{"compound": "RuCp2 adsorbed on GaN(0001), with NH2 on three in four of the top Ga atoms and NH3 on the rest", "system": "associative (non-dissociative) adsorption at 0.95 nm⁻²", "method": "rev-vdW-DF2//r2SCAN+rVV10", "remark": "not checked against measurements; the slab has an unscreened polarization field", "adsorption energy (negative if bound) [eV]": -0.43}
{"compound": "GaMe3-adsorbed clean Ti(0001) slab", "system": "associative (non-dissociative) adsorption at 0.84 nm⁻²", "method": "vdW-DF2", "remark": "the same calculation in r2SCAN+rVV10 missed its lab check; at best metastable, as a reacted form is lower in r2SCAN+rVV10", "adsorption energy (negative if bound) [eV]": -1.42}
{"compound": "H2O on β-Si3N4(0001) with 6.0 F and 6.0 NH per nm²", "system": "associative (non-dissociative) adsorption at 0.67 nm⁻²", "method": "RPBE-D3//r2SCAN+rVV10", "remark": "not checked against measurements", "adsorption energy (negative if bound) [eV]": -0.38}
{"compound": "Hf(NEtMe)4 adsorbed on bare Mo(110)", "system": "associative (non-dissociative) adsorption at 0.65 nm⁻²", "method": "vdW-DF2", "remark": "the same calculation in r2SCAN+rVV10 missed its lab check", "adsorption energy (negative if bound) [eV]": -1.62}
{"compound": "SiH4 on acac-precovered Ru(0001) (2.5 acac/nm²)", "system": "1.59 nm² cell, acac: acetylacetonate", "method": "r2SCAN+rVV10//rev-vdW-DF2", "remark": "the same calculation in rev-vdW-DF2 missed its lab check on clean surfaces; an adsorbed state may be short-lived; only a state on top of the layer, and a chemisorbed one may have been missed; it may split as it lands", "adsorption energy (negative if bound) [eV]": -0.26}
{"compound": "SiH4 on α-cristobalite SiO2(101) with 4.9 Si-CH3/nm²", "system": "associative (non-dissociative) adsorption at 0.61 nm⁻²", "method": "CCSD(T)-corrected RPA+rSE//r2SCAN+rVV10", "remark": "not checked against measurements", "adsorption energy (negative if bound) [eV]": -0.15}
{"compound": "NH3 adsorbed on aminated monoclinic HfO2(001), with 3.8 bridging NH2 and 3.8 bridging OH per nm²", "system": "coverage 0.95 per nm², intact", "method": "ωB97M-V//r2SCAN+rVV10", "remark": "not checked against measurements; the surface is metastable, as it has a lower form", "adsorption energy (negative if bound) [eV]": -0.97}
{"compound": "SiMe3(OH) adsorbed on bare Cu(111)", "system": "associative (non-dissociative) adsorption at 1.14 nm⁻²", "method": "rev-vdW-DF2", "remark": "the same calculation in r2SCAN+rVV10 missed its lab check", "adsorption energy (negative if bound) [eV]": -0.56}
{"compound": "c-[CH(SiH3)CHCHCHCH] adsorbed on Mo3Si(110) with Si termination", "method": "r2SCAN+rVV10//rev-vdW-DF2", "remark": "the same calculation in rev-vdW-DF2 missed its lab check", "adsorption energy (negative if bound) [eV]": -2.16, "formation energy (against SiH4(g), CH4(g) and H2(g)) [eV]": 4.60}
{"compound": "Al/Ir-terminated IrAl(110) with adsorbed SiO", "method": "RPBE//rev-vdW-DF2", "remark": "the same calculation in rev-vdW-DF2 missed its lab check; a pose that displaces a surface atom is lower", "adsorption energy (negative if bound) [eV]": -2.46, "formation energy (against H2O(g), SiH4(g) and H2(g)) [eV]": -1.10}
{"compound": "O2 adsorbed on the Ir(111) surface precovered with 1.9 × 10^14 CH2CHCH2/cm²", "system": "A = 1.03 nm²", "method": "RPBE//rev-vdW-DF2", "remark": "the same calculation in rev-vdW-DF2 missed its lab check on clean surfaces", "adsorption energy (negative if bound) [eV]": -0.91, "change in adsorption energy from the clean surface (positive if weaker) [eV]": -0.04}
{"compound": "PH3 bound to hydroxylated bixbyite-phase Y2O3(111), areal density of bridging OH 3.1/nm²", "system": "associative (non-dissociative) adsorption at 0.52 nm⁻²", "method": "HSE06-D3//r2SCAN+rVV10", "remark": "not checked against measurements", "adsorption energy (negative if bound) [eV]": -0.57}
{"compound": "HCl on Al/Ni-terminated NiAl(110) with 8.5 preadsorbed O atoms/nm²", "system": "A = 0.94 nm²", "method": "rev-vdW-DF2", "remark": "this method missed its lab check on clean surfaces", "adsorption energy (negative if bound) [eV]": -0.26, "change in adsorption energy from the clean surface (positive if weaker) [eV]": -0.03}
{"compound": "VO(OiPr)3 adsorbed on hydroxylated α-Al2O3(0001), with 15.3 bridging OH per nm²", "system": "associative (non-dissociative) adsorption at 0.73 nm⁻²", "method": "RPBE-D3//r2SCAN+rVV10", "remark": "not checked against measurements", "adsorption energy (negative if bound) [eV]": -1.58}
{"compound": "Ni/Si-terminated NiSi(111) with adsorbed C2H2", "method": "r2SCAN+rVV10//rev-vdW-DF2", "remark": "the same calculation in rev-vdW-DF2 missed its lab check", "adsorption energy (negative if bound) [eV]": -3.17, "formation energy (against CH4(g) and H2(g)) [eV]": 1.74}
{"compound": "RuCp2 adsorbed on fluorinated bixbyite In2O3(111), with 3.4 bridging F per nm²", "system": "associative (non-dissociative) adsorption at 0.56 nm⁻²", "method": "r2SCAN+rVV10", "remark": "not checked against measurements", "adsorption energy (negative if bound) [eV]": -1.26}
{"compound": "CoCp(CO)2 adsorbed on hydroxylated hexagonal La2O3(0001), with 10.0 OH per nm²", "system": "associative (non-dissociative) adsorption at 0.83 nm⁻²", "method": "ωB97M-V//r2SCAN+rVV10", "remark": "not checked against measurements; one of several forms of this termination; the surface is metastable, as it has a lower form; a bond of the surface opens", "adsorption energy (negative if bound) [eV]": -1.10}
{"compound": "CH4 adsorbed on Al-terminated γ-TiAl(110)", "method": "RPBE//rev-vdW-DF2", "remark": "the same calculation in rev-vdW-DF2 missed its lab check", "adsorption energy (negative if bound) [eV]": 0.04}
{"compound": "Ta(NMe2)5 adsorbed on bare Si(100), with buckled dimers (p(2×2))", "system": "associative (non-dissociative) adsorption at 0.85 nm⁻²", "method": "r2SCAN+rVV10", "remark": "this method missed its lab check; partly dissociated, with a bond stretched by over 18%; at best metastable, as a reacted form is lower in r2SCAN+rVV10", "adsorption energy (negative if bound) [eV]": -2.20}
{"compound": "Co/Si-terminated CoSi(100) with adsorbed CoH(PF3)4", "method": "optB88-vdW//rev-vdW-DF2", "remark": "the same calculation in rev-vdW-DF2 missed its lab check", "adsorption energy (negative if bound) [eV]": -0.95, "formation energy (against Co(s), HF(g), PH3(g) and H2(g)) [eV]": -9.15}
{"compound": "WF6 adsorbed on OH-terminated 4H-SiC(0001), with one OH on each top Si atom", "system": "associative (non-dissociative) adsorption at 1.02 nm⁻²", "method": "r2SCAN+rVV10", "remark": "not checked against measurements; an idealized termination", "adsorption energy (negative if bound) [eV]": -0.31}
{"compound": "HfCl4 on the bare InP(110) surface", "system": "associative (non-dissociative) adsorption at 0.68 nm⁻²", "method": "RPA+rSE@PBEsol//r2SCAN+rVV10", "remark": "not checked against measurements", "adsorption energy (negative if bound) [eV]": -1.53}
{"compound": "HF on the bare InAs(110) surface", "system": "associative (non-dissociative) adsorption at 0.64 nm⁻²", "method": "HSE06-D3//r2SCAN+rVV10", "remark": "the same calculation in r2SCAN+rVV10 missed its lab check", "adsorption energy (negative if bound) [eV]": -0.50}
{"compound": "CH4* on the N-terminated ε-TaN(10-11) surface", "method": "r2SCAN+rVV10//rev-vdW-DF2", "remark": "the same calculation in rev-vdW-DF2 missed its lab check", "adsorption energy (negative if bound) [eV]": -0.54}